Simulation summary

formula	space group	system	functional	surface energy [J/m2]
hexagonal Ag1 Sn1 Y1(10-10) surface	#186	slab thickness = 12.1 Å	SevenNet-0 (machine-learned potential)	1.11
trigonal Pb3 Se2 Te1(11-20) surface	#164	slab thickness = 8.8 Å	r2SCAN+rVV10	0.44